compound  theory  remark  rate constant k(25 °C) per path for terrace hops [s⁻¹]  rate constant k(100 °C) per path for terrace hops [s⁻¹]  rate constant k(250 °C) per path for terrace hops [s⁻¹]  rate constant k(400 °C) per path for terrace hops [s⁻¹]
isolated Ru adatom at the A step of stepped Cu(111) (square microfacet)  transition-state theory on r2SCAN+rVV10  this method missed its lab check on barriers; the adatom is metastable, as it's lower once it enters or rearranges the surface; only a scale, as the barrier is under 3 kT  2e+11  3e+11  4.7e+11  6.1e+11
single Ru adatom at an A step (with a square microfacet), with Bi in every third site of its edge, of Ru(0001)  transition-state theory on PBEsol  the same calculation in r2SCAN+rVV10 missed its lab check on barriers; the adatom is metastable, as it's lower once it enters or rearranges the surface; functionals disagree on its spin; the added element's arrangement is assumed  0.78  260  200000  8.1e+06